First-principles data

* AlB2-type chromium diboride (P6/mmm), Zr incorporated on the Cr sublattice, 1 in 8: r²SCAN+rVV10 density of states within about 0.4 eV of the Fermi level 0.328 states/eV per atom, spin polarisation near the Fermi level 57.77 %, net spin moment of the cell 14.14 μB, largest spin moment on one atom 2.157 μB
* (010)-oriented monoclinic CuAlSTe surface (Cc), 7.9 Å film: HSE03 ionization potential 5.70 eV